DFT results

r2SCAN on HSE06 geometries run on alpha-quartz silicon dioxide (space group P3_221), F–As defect pair (F(O)–As(Si)), charge -1, spin 1/2, about C1 symmetry, nucleus: Si with 4 O at 1.60 to 1.63 Å, 3.0 Å from the atom with the most spin (remark: this charge is never the stable one; the isotropic part lacks core polarization) finished: ²⁹Si isotropic hf coupling (Axx + Ayy + Azz)/3 = -11.1 MHz, b(²⁹Si) (A∥ = a + 2b) = -1.04 MHz
DFT-HSE06 run on diamond cubic Si (space group Fd-3m), In on Si's site next to a vacancy of Si, charge -2, spin 1/2, about C2h symmetry, nucleus: Si with 4 Si at 2.36 to 2.38 Å, 3.94 Å from the atom with the most spin, mean of 4 alike (remark: the isotropic part lacks core polarization) finished: ²⁹Si isotropic hf coupling (Axx + Ayy + Azz)/3 = -9.49 MHz, b(²⁹Si) (A∥ = a + 2b) = -1.44 MHz
DD-PBE0 on HSE06 geometries run on beta-silicon nitride (space group P6_3/m), C substitutional on N (C(N)), charge 0, spin 1/2, on the N site with 3 Si at a mean 1.73 Å, about C3h symmetry, nucleus: Si with 4 N at 1.73 to 1.74 Å, 3.38 Å from the atom with the most spin, mean of 6 alike (remark: the isotropic part lacks core polarization) finished: ²⁹Si isotropic hf coupling (Axx + Ayy + Azz)/3 = 1.48 MHz, b(²⁹Si) (A∥ = a + 2b) = -0.53 MHz
DD-PBE0 on HSE06 geometries run on 4H-silicon carbide (space group P6_3mc), H–P defect pair (H(i)–P(C)), 4H polytype, charge +1, spin 1/2, on the hexagonal site of C, about Cs symmetry, nucleus: Si with 4 C at 1.87 to 1.89 Å, 4.08 Å from the atom with the most spin, mean of 2 alike (remark: this charge is never the stable one; the isotropic part lacks core polarization) finished: ²⁹Si isotropic hf coupling (Axx + Ayy + Azz)/3 = -15.7 MHz, b(²⁹Si) (A∥ = a + 2b) = -1.63 MHz